Calculations on the (100) facet of tetragonal Ce2Pd2Pb (space group P4/mbm) (film thickness 3.9 Å) with r2SCAN+SOC (remark: doubtful: it includes the strain energy of another functional's geometry) yield a surface energy of 1.3 J/m2.
With HSE06 hybrid DFT, we obtain for a neutral vacancy on the Ti sublattice (site 2 of 3) in monoclinic Ti5Hf2C2N5 (space group C2/m) (42-atom simulation cell, with respect to the elemental phases) (remark: doubtful: it includes the strain energy of another functional's geometry) a formation energy of 3.9 eV.
With r2SCAN meta-GGA, we obtain for Zn substituting for Al (site 3 of 4) in Al4PAs3 (space group Pmn21) (1 in 16) a substitution energy of 1.6 eV.
With r2SCAN meta-GGA, we obtain for a neutral vacancy on the Ca sublattice (13-fold site) in monoclinic Ca3Cu4Si2 (space group C2/m) (27-atom supercell) a mean outward shift of the defect site's first shell of neighbours of -0.036 Å and a largest shift of a host atom of 0.397 Å.
Calculations on a 2D sheet of rhombohedral Bi3Te4 (space group R-3m) (2-layer-thick film) with HSEsol yield a work function of 4.4 eV.
With r2SCAN meta-GGA, we obtain for a 2D sheet of monoclinic Mo4ReS9Te (space group Cm) (1-layer) a computed band gap of 0.0 eV.
Calculations on the (100) facet of tetragonal ScPtPdZn (space group I-4m2) (film thickness 6.1 Å) with GGA-PBEsol yield a work function of 4.1 eV.
Calculations on the (110) surface of MoGeO4 (space group I41md) (6.8 Å film) with DFT-LDA (remark: doubtful: it includes the strain energy of another functional's geometry) yield a surface energy of 1.1 J/m2.
Calculations on the (001) facet of tetragonal ordered Mg0.5Zn0.5O (space group I4_1/amd) (film thickness 6.4 Å) with rigid-ion Morse (force field) yield a surface energy of 1.1 J/m2.
With DFT-LDA, we obtain for MgZn2HgSeTe3 (space group Pm) (remark: doubtful: it includes the strain energy of another functional's geometry) a formation energy of -0.5 eV/atom.
With r2SCAN+rVV10, we obtain for the (11-20) facet of hexagonal V4ZnGeC2 (space group P-6m2) (film thickness 7.3 Å) a density of states within about 0.2 eV of the Fermi level of 0.760 states/eV per atom.
Calculations on the (110) facet of cubic YScIrZn (space group F-43m) (film thickness 9.5 Å) with optB86b-vdW yield a density of states within about 0.2 eV of the Fermi level of 0.821 states/eV per atom.